Simulation summary

Calculations on the (0001) Al₂S₃ surface (R3̄c) with DFT (r2SCAN) yield a surface energy σ of 0.3 J/m2.
Calculations on Nb3N2 (R-3c) with Boltzmann equation in r2SCAN yield a proportion of κ_L due to wave-like phonon tunnelling at 300 K (Boltzmann equation, r2SCAN) of 0.18 % and a mean relative phonon linewidth at 300 K (r2SCAN) of 0.2 %.
Calculations on ZrSnSe₄ (Imm2) with hybrid DFT (HSE06) yield a calculated direct band gap of 1.63 eV, a crystallographic density D_x of 5.13 g/cm³ and a formation energy with respect to competing phases of 38 meV atom⁻¹.
With hybrid DFT (HSE06), we obtain for Ga₂Al₄O₉ (C2/m) (temperature: 300) a phonon thermal conductivity in the direction of highest conductivity at 300 K from HSE06 Boltzmann transport calculations of 21.37 W m-1 K-1, a HSE06-BTE average κ_lat at 300 K with no isotope scattering of 19.79 W m-1 K-1, a four-phonon scattering fraction for heat-carrying phonons at 300 K (BTE, HSE06) of 2.6 %, a κ-weighted median phonon MFP (HSE06, BTE, 300 K) of 113.2 nm, an aa component of the lattice thermal conductivity tensor at 300 K (phonon Boltzmann equation, DFT-HSE06) of 17.08 W m-1 K-1 and a lattice thermal conductivity along the b axis at 300 K from the Boltzmann transport equation with HSE06 of 21.37 W m-1 K-1.